Simulation summary

At the r2SCAN level, RaBi2O6 (P-31m, No. 162) shows a directional harmonic mean hole mass ⟨1/m_h*⟩⁻¹ of 1.845 m_e. At the r2SCAN level, InAl2As3 (Imm2, No. 44) shows a directional harmonic mean hole mass ⟨1/m_h*⟩⁻¹ of 0.232 m_e. According to WC, Sr4BaS5 (I4/mmm, No. 139) has a directional harmonic mean hole mass ⟨1/m_h*⟩⁻¹ of 0.529 m_e, a polycrystalline shear modulus in the Voigt-Reuss-Hill approximation of 32.93 GPa, an isotropic Young's modulus in the Voigt–Reuss–Hill (VRH) scheme of 82.05 GPa, an elastic stiffness coefficient c11 of 95.08 GPa and an elastic stiffness coefficient c12 of 48.23 GPa. According to r2SCAN+D3(BJ), BiSeI (P21/m, No. 11) has a directional harmonic mean hole mass ⟨1/m_h*⟩⁻¹ of 2.498 m_e. At the PBEsol level, Mg2Hg3Te5 (I-4m2, No. 119) (biaxial ε_∥ = -0.8%, (001) plane) (remark: doubtful: the gap is so narrow that the bands may be inverted) shows a directional harmonic mean hole mass ⟨1/m_h*⟩⁻¹ of 0.087 m_e. According to optB88-vdW, In2Al3P4Sb (Imm2) has a directional harmonic mean hole mass ⟨1/m_h*⟩⁻¹ of 0.254 m_e. At the N12 level, ZnGaAlSe3Te (P1) shows a directional harmonic mean hole mass ⟨1/m_h*⟩⁻¹ of 0.331 m_e. According to LDA, TiSHCl (R3m, No. 160) (biaxial ε_∥ = -1.6%, (0001) plane) has a directional harmonic mean hole mass ⟨1/m_h*⟩⁻¹ of 1.075 m_e, a strain energy E_s of 6.159 meV/atom and an average in-plane stress (tensile positive) of -4.471 GPa. According to HSE06+D3(BJ), C26H12S8 (P-1, No. 2) (remark: doubtful) has a directional harmonic mean hole mass ⟨1/m_h*⟩⁻¹ of 1.103 m_e. At the LDA level, Bi2Sb2STe5 (R3m, No. 160) (-1% axial strain in the [11-20] direction) shows a directional harmonic mean hole mass ⟨1/m_h*⟩⁻¹ of 0.189 m_e. According to r2SCAN, InGa2AlSb4 (P-42m, No. 111) has a directional harmonic mean hole mass ⟨1/m_h*⟩⁻¹ of 0.088 m_e, a polycrystalline shear modulus in the Voigt-Reuss-Hill approximation of 29.77 GPa, an isotropic Young's modulus in the Voigt–Reuss–Hill (VRH) scheme of 74.91 GPa, an elastic stiffness coefficient c11 of 79.46 GPa and an elastic stiffness coefficient c12 of 37.18 GPa. According to vdW-DF-C09, SnGeSTe (Pm, No. 6) (-3% axial strain in the [010] direction) (remark: doubtful: the gap is so narrow that the bands may be inverted) has a directional harmonic mean hole mass ⟨1/m_h*⟩⁻¹ of 0.312 m_e. At the PBEsol level, Rb2InH5 (P4/mmm, No. 123) shows a directional harmonic mean hole mass ⟨1/m_h*⟩⁻¹ of 0.689 m_e, a polycrystalline shear modulus in the Voigt-Reuss-Hill approximation of 11.81 GPa, an isotropic Young's modulus in the Voigt–Reuss–Hill (VRH) scheme of 28.84 GPa, an elastic stiffness coefficient c11 of 33.34 GPa and an elastic stiffness coefficient c12 of 1.21 GPa. According to PBEsol, RbLiH2Br2Cl2 (C2, No. 5) (+1.2% axial strain in the [010] direction) has a directional harmonic mean hole mass ⟨1/m_h*⟩⁻¹ of 1.779 m_e. According to r2SCAN+D3(BJ), alpha-CF4 (remark: doubtful: two programs disagree under rVV10) has a directional harmonic mean hole mass ⟨1/m_h*⟩⁻¹ of 8.468 m_e. At the revTPSS level, Y6ScGaN8 (P2/m, No. 10) shows a directional harmonic mean hole mass ⟨1/m_h*⟩⁻¹ of 0.382 m_e and a median ħω of optical transitions of 3.723 eV. According to r2SCAN, SnSeO (P31, No. 144) (biaxial ε_∥ = +1%, (0001) plane) has a directional harmonic mean hole mass ⟨1/m_h*⟩⁻¹ of 1.387 m_e, a strain energy E_s of 0.369 meV/atom and an average in-plane stress (tensile positive) of 0.341 GPa. At the LDA level, KIrS2 (R-3m) shows a directional harmonic mean hole mass ⟨1/m_h*⟩⁻¹ of 0.803 m_e. At the LMBJ level, Cs2Cu2Cd2Se3S (Cm) (+2.25% uniaxial strain along [100]) (remark: doubtful) shows a directional harmonic mean hole mass ⟨1/m_h*⟩⁻¹ of 2.595 m_e. At the TASK level, Li2NaTa3O9 (P-3m1, No. 164) shows a directional harmonic mean hole mass ⟨1/m_h*⟩⁻¹ of 1.647 m_e. According to PBEsol, MgSnAs2O8 (C2/m) (remark: doubtful) has a directional harmonic mean hole mass ⟨1/m_h*⟩⁻¹ of 1.928 m_e. According to LDA (VWN), HfSi3C4 (P-43m, No. 215) (Imm2 ordering, 50% unlike pairs) has a directional harmonic mean hole mass ⟨1/m_h*⟩⁻¹ of 0.774 m_e. According to LDA, Ba3SnO5 (P-43m, No. 215) (remark: doubtful) has a directional harmonic mean hole mass ⟨1/m_h*⟩⁻¹ of 1.010 m_e. At the BLYP level, Sn2MgO3 (Pmn21, No. 31) (biaxial ε_∥ = +2%, (001) plane) shows a directional harmonic mean hole mass ⟨1/m_h*⟩⁻¹ of 0.706 m_e. According to LDA, Cd2Sn3O8 (C2/m, No. 12) (remark: doubtful) has a directional harmonic mean hole mass ⟨1/m_h*⟩⁻¹ of 3.334 m_e. At the LDA level, AgCdPS4 (I-4, No. 82) shows a directional harmonic mean hole mass ⟨1/m_h*⟩⁻¹ of 0.732 m_e. At the r2SCAN level, Pb3Cd5S8 (P3m1, No. 156) (remark: doubtful) shows a directional harmonic mean hole mass ⟨1/m_h*⟩⁻¹ of 2.865 m_e. At the HSE06 level, H4MnAs3NS6 (R3, No. 146) (biaxial ε_∥ = +2.25%, (0001) plane) (remark: doubtful) shows a directional harmonic mean hole mass ⟨1/m_h*⟩⁻¹ of 3.133 m_e. According to optB88-vdW, C20H28Br2O4 (P21/c, No. 14) (at 4 GPa) has a directional harmonic mean hole mass ⟨1/m_h*⟩⁻¹ of 3.459 m_e. According to r2SCAN, CO2 (Pnma, No. 62) (at 1 GPa) has a directional harmonic mean hole mass ⟨1/m_h*⟩⁻¹ of 3.758 m_e. According to PBEsol, K2AcBiSe4 (P2/m, No. 10) (remark: doubtful) has a directional harmonic mean hole mass ⟨1/m_h*⟩⁻¹ of 0.929 m_e. According to GLLB-SC, In3GaP4 (Amm2, No. 38) has a directional harmonic mean hole mass ⟨1/m_h*⟩⁻¹ of 0.210 m_e.